| Compound | Space group | Theory | Mean atomic volume [Å3/atom] |
|---|---|---|---|
| monoclinic ordered Cd₀.₆Hg₀.₄Se₀.₆Te₀.₄ | Cm, monoclinic | HISS+SOC | 30.8 |
| rhombohedral NbTl₂IO₆ | R3m, rhombohedral | DFT (PBEsol) | 15.3 |